DFT results

We ran RPBE on r2SCAN+rVV10 geometries on one bismuth atom on an unsupported, defect-free monolayer of 1T-PtS2 (remark: the same calculation in r2SCAN+rVV10 missed its lab check; may not be converged) and found that its depth of the deepest binding site below the free-atom energy (positive if bound) is 0.08 eV and its E_TS (through-sheet penetration, free atom = 0) is 2.32 eV.

When the gas-phase dissociative ionization e⁻ + HfCl(NMe2)3 → HfCl(NMe2)2 + NMe2⁺ + 2 e⁻ is calculated with PBE0-D3(BJ)//ωB97X-D3(BJ) (remark: not checked against measurements; a ground state's spin is unsure; the ion is taken intact, though it has a lower isomer), the 0 K thermochemical limit for the reaction is 12.73 eV.

We ran ωB97M-V//ωB97X-D3(BJ) on gaseous WCp(CO)(NO) (name: carbonyl(cyclopentadienyl)(nitrosyl)tungsten) (remark: not checked against measurements; a ground state's spin is unsure) and found that its electron affinity (vertical) is 1.33 eV and its adiabatic electron affinity EA_ad is 1.63 eV.

We ran harmonic transition-state theory on optB88-vdW//rev-vdW-DF2 on the reaction TaNI* → TaN* + I* on N-terminated ε-TaN(10-11) (remark: the same calculation in rev-vdW-DF2 missed its lab check on barriers) and found that its log10(k_1/s⁻¹), forward step, T = 200 °C is 10.8, its log10(k_1/s⁻¹), forward step, T = 300 °C is 11.1, its log10(k_1/s⁻¹), forward step, T = 400 °C is 11.3 and its log10(k_rev/s⁻¹) at 300 °C, per site at unit coverages is 9.8.

When the reaction C2H3O2* + H2O → AcOH + OH* at a full inhibitor layer of acetic acid (bound by AcOH + OH* → C2H3O2* + H2O; 5.4 per nm²) on a-Al2O3 slab with 7.2 surface OH per nm² (simulation cell cross-section 1.11 nm²) is calculated with ωB97M-V//r2SCAN+rVV10 (remark: r2SCAN+rVV10 missed its lab check on layers' densities and losses; one patch of a glass that a learned potential made; the slab has a lower form), the reaction energy from the separated reactants to the adsorbed products is 0.39 eV, the E(separated products) − E(separated reactants) is 1.23 eV and the desorption energy E_des of the gas-phase product is 0.84 eV.

When Al(N(CH3)2)2(acac)* → Al(N(CH3)2)(acac)* + N(CH3)2* on the Al/Rh-terminated RhAl(110) surface (acac: acetylacetonate) is calculated with harmonic transition-state theory on RPBE//rev-vdW-DF2, the log10(k_rev/s⁻¹) at 300 °C, per site at unit coverages is 1.0 and the base-10 logarithm of the reactive sticking coefficient at 300 °C is -14.6.

When atomic Cl adsorbed on Si(100)-(2×1), with one NH2 and one H on each dimer, and every NH2 on the same side of the row (coverage 0.85 per nm²) is calculated with RPBE-D3//r2SCAN+rVV10 (remark: not checked against measurements; a self-trapped state could be lower; the gap nearly closes, so it's sensitive to the cell and method; a bond of the surface opens), the binding energy to the surface (negative if bound) is -2.05 eV and the binding energy relative to ½ Cl2 (negative = more stable than ½ Cl2) is -0.75 eV.

When a Cu dopant on a Hf site in m-HfO2 (charge +1, spin 1, about C1 symmetry, nucleus: O with 3 Hf at 2.03 to 2.17 Å, 2.82 Å from the atom with the most spin) is calculated with r2SCAN on HSE06 geometries (remark: a lower, rearranged state exists; the ground state is unsure), the nuclear quadrupole coupling constant of ¹⁷O is 1.65 MHz and the local spin population from Voronoi analysis is 0.039 electrons.

When gaseous Ta(NtBu)H3 (name: (tert-butylimido)trihydridotantalum) is calculated with ωB97X-D3(BJ), the zero point energy (ZPE) is 3.998 eV.

When gaseous AlMe3(PH3) (name: trimethyl(phosphine)aluminium) is calculated with binary-encounter-Bethe (BEB) theory on Hartree-Fock orbitals with an ωB97M-V threshold (remark: not checked against measurements), the Maxwellian-averaged ionization rate coefficient at an electron temperature of 2 eV is 5.8e-16 m³/s, the Maxwellian-averaged ionization rate coefficient at an electron temperature of 3 eV is 4.3e-15 m³/s, the Maxwellian-averaged ionization rate coefficient at an electron temperature of 5 eV is 2.7e-14 m³/s and the Maxwellian-averaged ionization rate coefficient at an electron temperature of 10 eV is 1.3e-13 m³/s.

We ran LDA on Mn at the Σ7 (111) twist grain boundary in fcc Cu (taking the place of copper atoms, 0.86 solute atoms per square nanometre) (remark: the solute changed the boundary's structure) and found that its Mn solute magnetic moment is 3.40 μB.

We ran r2SCAN on r2SCAN+rVV10 geometries on a free-standing (101) film of 8 cation layers cut from tetragonal (P42/nmc) Hf0.5Zr0.5O2 (indexed on a 3.6 × 3.6 × 5.2 Å cell, Hf and Zr in alternate planes, with 4 H2O taken up on each face per 45 Å² cell) (remark: not checked against measurements; sensitive to the arrangement of H) and found that its absolute vacuum-level difference between the two surfaces is 0.02 eV.

When H2* → 2 H* on Rh(111) is calculated with rev-vdW-DF2 (remark: not checked against measurements), the reaction energy with each species adsorbed separately is -0.57 eV.

We ran r2SCAN-D4//ωB97X-D3(BJ) on the gas-phase protolysis MoOF4 + N2H4 → MoO(NH2NH)F3 + HF (remark: the same calculation in ωB97M-V missed its lab check on activation energies; the saddle lies below the separated products) and found that its ΔH‡ (298 K, singlet path, vs. separated reactants) is -19.4 kJ mol⁻¹.

When CH3CH2CH2CH3 on the (110) surface of tungsten is calculated with rev-vdW-DF2 (remark: this method missed its lab check), the ΔE_ads (negative for stable adsorption) is -0.48 eV and the formation energy w.r.t. CH4(g) + H2(g) is 1.47 eV.

When one CO molecule in hydrogenated amorphous silicon carbonitride (SiCN:H) with 21% H (modelled as Si46N32C26H28) (at one cell's lowest site, centred 2.35 Å from the nearest atom of the undisturbed glass, closest contact C to H 2.28 Å) is calculated with r2SCAN on r2SCAN+rVV10 geometries (remark: not checked against measurements; the glass is a bond-switching model; for the intact gas, which may also react with the glass), the solution energy E_sol (gas-phase reference, negative = bound) is 0.08 eV.

We ran r²SCAN on lithium- and phosphorus-codoped wurtzite AlN, with 4.17% and 4.17% of cation sites occupied, respectively (fully relaxed Al44Li2P2N48 supercell, one special quasi-random structure) (remark: the same calculation in r2SCAN+rVV10 missed its lab check) and found that its squared thickness-mode coupling factor k_t² is 6.5 %.

When a non-defective In–O linkage near the a-SiO2/a-InGaZnO4 heterointerface (model 2) (0.4 Å into the amorphous SiO2 from interface 1, total charge 0, reaction: among the atoms of In-O + HCl, a step that breaks In-O, In-O and In-O and forms In-O, In-O, In-Cl and Zn-O) is calculated with r2SCAN+rVV10 + transition-state theory with a kT/h prefactor (remark: one path at one site in one model; a more direct path may be much lower; an end point may not be fully relaxed; may include a change elsewhere in the stack; not checked against measurements), the log10 of the forward rate per second (at 125 °C) is 5.7, the log10 of the forward rate per second (at 400 °C) is 8.9, the log10 of the reverse rate per second (at 125 °C) is 6.3 and the log10 of the reverse rate per second (at 400 °C) is 9.3.

When gaseous Ta(SH)⁻ (quartet, anion of: (sulfanyl)tantalum) is calculated with B2GP-PLYP-D3(BJ)//ωB97X-D3(BJ) (remark: the doublet is spin-contaminated, so the true gap may differ much), the E_elec(S = 1/2) − E_elec(S = 3/2) is 0.45 eV.

We ran B2GP-PLYP-D3(BJ)//ωB97X-D3(BJ) on the gas-phase dissociative ionization e⁻ + InMe(vinyl) → InMe + C2H3⁺ + 2 e⁻ (remark: not checked against measurements) and found that its 0 K thermochemical limit for the reaction is 9.99 eV.

When the gas-phase reaction Mo(NEt2)4 → Mo(NHEt)(NEt2)3 + C2H4 is calculated with ωB97M-V//PBE0-D3(BJ) (remark: not checked against measurements), the heat of reaction at 298 K (ΔH, negative if exothermic) is 80.7 kJ mol⁻¹, the reaction Gibbs energy, Δ_rG, at T = 298 K and p = 1 bar is 26 kJ mol⁻¹, the reaction Gibbs energy, Δ_rG, at T = 500 K and p = 1 bar is -12 kJ mol⁻¹ and the reaction Gibbs energy, Δ_rG, at T = 700 K and p = 1 bar is -51 kJ mol⁻¹.

When a single Cl atom adsorbed on suspended single-layer black phosphorus is calculated with dielectric-dependent range-separated hybrid r2SCAN, the q at E_F = E_VBM + E_g/2 is 0.00 e, the largest stable q (signed) is 1 e and the lowest accessible stable charge state q is -1 e.

We ran ωB97M-V//ωB97X-D3(BJ) on gaseous YF (name: yttrium monofluoride) (remark: more diffuse functions might bind the anion more) and found that its anion relaxation energy (E_relaxed − E_neutral geometry) is -0.04 eV.

When an O atom (bonded to 2 In and 1 Ga; 2.95 Å from the defect) at an O vacancy (charge +2; the missing O was bonded to 2 In and 1 Ga; nearest metals Ga at 2.0 Å, In at 2.0 Å, In at 2.9 Å, In at 3.4 Å and Ga at 3.5 Å) in amorphous In-Ga-Zn oxide (In:Ga:Zn = 1:2:1) is calculated with r²SCAN (remark: such values missed their lab check; a learned potential made the glass; includes a lasting rearrangement of the glass), the C_Q (e²qQ/h) of ¹⁷O is 4.52 MHz and the quadrupolar asymmetry is 0.28.